Simulation summary

Experimentally, ZrS2 (P-3m1) has a formation enthalpy of -135.3 kcal/mol (298 K).
Q: What does PBE+D3(BJ) give for zirconium(IV) sulfide (I4_1/amd, tetragonal)?
A: The formation enthalpy is -1.55 eV atom⁻¹.

Q: What does PET-OMat-S (machine-learned potential) give for AlGaInAs3 (Imm2, orthorhombic) (-0.5% uniaxial strain along [010])?
A: The strain-induced change in total energy is 0.187 meV atom⁻¹ and the stress along the uniaxial loading direction (positive for tension) is -0.452 GPa.

Q: What does PBEsol give for AlSnGe2 (Pmm2, orthorhombic)?
A: The atomic volume is 20.3 A^3/atom.

Task: estimate the HSE06 result for Hf3Sr2BaO9 (P-3m1, trigonal).
Answer: computed direct gap Eg,dir 5.483 eV

Q: What does PET-MAD-S 1.6 (machine-learned potential) give for Ni2Na2CS (P4mm, tetragonal) (+2% biaxial strain in the (001) plane, other dimensions held) (remark: doubtful: a control may not isolate what it is meant to, or may not be quite as described)?
A: The strain-induced change in total energy is 5.657 meV atom⁻¹ and the avg. in-plane stress (+ = tension) is 2.356 GPa.

Q: What does LDA give for MgZn3S2Se2 (Cm)?
A: The atomic volume is 21.4 A^3/atom.

In the lab, SrTiO3 (Pm-3m) shows a Poisson's ratio of 0.226 (perovskite, 298 K, Hill average of single-crystal elastic constants, ultrasonic pulse), a longitudinal speed of sound of 8.03 km/s (perovskite structure, polycrystal), a transverse speed of sound of 4.778 km/s (perovskite, cubic, 298 K, Hill average of single-crystal constants, ultrasonic pulse) and a Debye temperature of 689.6 K (perovskite, cubic, 298 K, from elastic constants, Hill average of single-crystal constants, ultrasonic pulse).
Task: estimate the PBEsol result for cubic perovskite strontium titanium oxide.
Answer: νH 0.238, longitudinal acoustic velocity (polycrystalline average) 8.148 km/s, isotropic aggregate VS 4.777 km/s and Debye temperature ΘD from the average sound velocity 692.4 K

Task: estimate the optB86b-vdW result for NaSb2NbO6 (P4mm) (at 1 GPa).
Answer: hole eff. mass (directional harmonic avg.) 1.097 m₀

Task: estimate the PBEsol result for a two-dimensional structure of Sn5MgO6.
Answer: cell length a 3.711 Å, b-axis lattice constant 11.67 Å, avg. NN distance rNN 2.133 Å and out-of-plane distance between the outermost atoms 2.513 Å

Task: estimate the PBE+D3(BJ) result for TaMo3Se8 (P-6m2) (+1.6% biaxial strain in the (0001) plane) (remark: doubtful).
Answer: DOS within ~0.4 eV of EF 0.196 states/eV per atom

Q: What does vdW-DF-cx give for TiGeO4 (Pnc2) (on the lattice of SnGeO4) (remark: doubtful)?
A: The hole eff. mass (directional harmonic avg.) is 1.938 m₀.

Task: estimate the PBE result for ZnSb2 (Pa-3, cubic).
Answer: DOS within ~0.4 eV of EF 0.538 states/eV per atom

Q: What does PET-OMat-S+D3(BJ) (machine-learned potential) give for a two-dimensional structure of ordered Hf0.5Zr0.5SSe (+2% biaxial strain in its plane) (remark: without LO-TO splitting)?
A: The highest Γ-point phonon frequency is 297 1/cm.

Q: What does MACE-MPA-0 (machine-learned potential) give for AgCoW2 (Pmmm, orthorhombic)?
A: The frequency of the lowest Γ-point optical mode (negative values denote imaginary frequencies) is 48.56 1/cm.

Task: estimate the PBEsol result for Sn2OF5 (C2/m).
Answer: computed direct gap Eg,dir 2.508 eV

Task: estimate the SevenNet-l3i5 (machine-learned potential) result for Bi4Cu7Mn (Amm2, orthorhombic) (remark: doubtful: it relaxed to a cell whose proportions differ from the given one's by over 8%).
Answer: bulk elastic modulus 78 GPa